DFT results

[HSE06 + spin-orbit coupling] In2Se3 in P-3m1, #164, holes: Seebeck coefficient at 900 K (doping 1e+18 per cm³) = -152 μV/K, Seebeck coefficient at 900 K (doping 1e+19 per cm³) = 133 μV/K, Seebeck coefficient at 900 K (doping 1e+20 per cm³) = 386 μV/K, Seebeck coefficient at 900 K (doping 1e+21 per cm³) = 204 μV/K
[HSE06 + spin-orbit coupling] K2ZnBr4 in P2_1, #4, n-type conduction: Seebeck coefficient at 900 K (doping 1e+18 per cm³) = -512 μV/K, Seebeck coefficient at 900 K (doping 1e+19 per cm³) = -316 μV/K, Seebeck coefficient at 900 K (doping 1e+20 per cm³) = -139 μV/K
[HSE06 + spin-orbit coupling] Ba2PtHfO6 in Fm-3m, #225, holes: Seebeck coefficient at 900 K (doping 1e+18 per cm³) = 813 μV/K, Seebeck coefficient at 900 K (doping 1e+19 per cm³) = 614 μV/K, Seebeck coefficient at 900 K (doping 1e+20 per cm³) = 416 μV/K, Seebeck coefficient at 900 K (doping 1e+21 per cm³) = 219 μV/K
[r2SCAN + spin-orbit coupling] Ag3(SeO4)F in P-43m, #215, holes (remark: The undoped crystal's own electrons and holes change the coefficient by 10 μV/K or more up to 10¹⁸ per cm³ at 600 K and up to 10²⁰ at 900 K, and the second set's often at heavier doping and lower temperature too. Those values, of which some even have their sign reversed, hang on the gap, and on giving electrons and holes the same relaxation time. r2SCAN usually makes a gap too narrow. HSE06 gives these bands a gap of 1.97 eV): Seebeck coefficient at 900 K (doping 1e+18 per cm³) = -277 μV/K, Seebeck coefficient at 900 K (doping 1e+19 per cm³) = 23 μV/K, Seebeck coefficient at 900 K (doping 1e+20 per cm³) = 449 μV/K, Seebeck coefficient at 900 K (doping 1e+21 per cm³) = 275 μV/K
[HSE06 + spin-orbit coupling] YNbPt2Sn2 in Pmn21, holes: Seebeck coefficient at 900 K (doping 1e+18 per cm³) = 303 μV/K, Seebeck coefficient at 900 K (doping 1e+19 per cm³) = 468 μV/K, Seebeck coefficient at 900 K (doping 1e+20 per cm³) = 280 μV/K, Seebeck coefficient at 900 K (doping 1e+21 per cm³) = 114 μV/K
[HSE06 + spin-orbit coupling] GaAlP2S8 in P222, electrons: Seebeck coefficient at 900 K (doping 1e+18 per cm³) = -792 μV/K, Seebeck coefficient at 900 K (doping 1e+19 per cm³) = -593 μV/K, Seebeck coefficient at 900 K (doping 1e+20 per cm³) = -395 μV/K, Seebeck coefficient at 900 K (doping 1e+21 per cm³) = -200 μV/K
[r2SCAN + spin-orbit coupling] Ba2GaHP4O14 in P-1, electrons: Seebeck coefficient at 900 K (doping 1e+18 per cm³) = -550 μV/K, Seebeck coefficient at 900 K (doping 1e+19 per cm³) = -353 μV/K, Seebeck coefficient at 900 K (doping 1e+20 per cm³) = -168 μV/K
[r2SCAN + spin-orbit coupling] RbPO3 in P21/c, electrons: Seebeck coefficient at 900 K (doping 1e+18 per cm³) = -544 μV/K, Seebeck coefficient at 900 K (doping 1e+19 per cm³) = -347 μV/K, Seebeck coefficient at 900 K (doping 1e+20 per cm³) = -163 μV/K
[HSE06 + spin-orbit coupling] CaGeSe2 in Pm, #6, n-type conduction: Seebeck coefficient at 900 K (doping 1e+18 per cm³) = -531 μV/K, Seebeck coefficient at 900 K (doping 1e+19 per cm³) = -339 μV/K, Seebeck coefficient at 900 K (doping 1e+20 per cm³) = -165 μV/K
[HSE06 + spin-orbit coupling] BaY2ZnO5 in Pnma, #62, n-type conduction: Seebeck coefficient at 900 K (doping 1e+18 per cm³) = -680 μV/K, Seebeck coefficient at 900 K (doping 1e+19 per cm³) = -482 μV/K, Seebeck coefficient at 900 K (doping 1e+20 per cm³) = -286 μV/K, Seebeck coefficient at 900 K (doping 1e+21 per cm³) = -102 μV/K
[r2SCAN + spin-orbit coupling] Sr2InAlS5 in Cmc2_1, #36, holes: Seebeck coefficient at 900 K (doping 1e+18 per cm³) = 807 μV/K, Seebeck coefficient at 900 K (doping 1e+19 per cm³) = 609 μV/K, Seebeck coefficient at 900 K (doping 1e+20 per cm³) = 412 μV/K, Seebeck coefficient at 900 K (doping 1e+21 per cm³) = 222 μV/K
[r2SCAN + spin-orbit coupling] Li4GeO4 in Cmcm, #63, holes: Seebeck coefficient at 900 K (doping 1e+18 per cm³) = 883 μV/K, Seebeck coefficient at 900 K (doping 1e+19 per cm³) = 685 μV/K, Seebeck coefficient at 900 K (doping 1e+20 per cm³) = 487 μV/K, Seebeck coefficient at 900 K (doping 1e+21 per cm³) = 290 μV/K